- cubic calcium arsenide (CaAs) (Fm-3m, #225): r2SCAN heat of formation -0.9 eV atom⁻¹
- tetragonal NaMgBN2 (I-4m2, #119): r2SCAN, of the electrons alone, at long wavelengths RI 1.808, birefringence Δn 0.234
- monoclinic thallium thorium tin telluride (Tl2ThSnTe4) (P2/c, #13): HSE06 calculated Eg (direct) 1.68 eV
- cubic sodium silver oxide (Na3AgO) (Pm-3m, #221): r2SCAN heat of formation -0.7 eV atom⁻¹
- rhombohedral LiGeBr3 (R3c, #161): HSE06 calculated band gap 3.5 eV
- rhombohedral gallium actinium oxide (GaAcO3) (R-3c, #167): r2SCAN average LO phonon energy 64 meV
- tetragonal cesium beryllium indium bromide (Cs2BeInBr5) (I4/mcm, #140): r2SCAN+rVV10 V/N 35 Å3/atom
- monoclinic tin rhenium oxide (SnRe2O9) (C2/c, #15): HSE06 calculated Eg (direct) 4.39 eV
- orthorhombic NaZnMoO4(OH) (Pnma, #62): r2SCAN+rVV10 heat of formation -1.9 eV atom⁻¹
- monoclinic TlAsTe2 (Cc, #9): r2SCAN crystal density 6.29 g/cc, E_compound − E_competing phases 18 meV/atom, atomisation energy per atom 2.50 eV atom⁻¹
- tetragonal TlInSe2 (I4/mcm): r2SCAN+rVV10, averaged at 300 K average hole effective mass 0.484 m0
- YCo3Ge2 (P6/mmm): PBE smallest principal plasma frequency 2.28 eV, ħω_p (largest principal component) 5.83 eV, √⟨v_F²⟩ 4.30 10⁵ m/s, resistivity scaling figure of merit ρ0 × λ 15.5 10⁻¹⁶ Ω m², (ρλ)_min (best transport axis) 7.2 10⁻¹⁶ Ω m², resistivity × electron MFP, worst axis 36.5 10⁻¹⁶ Ω m²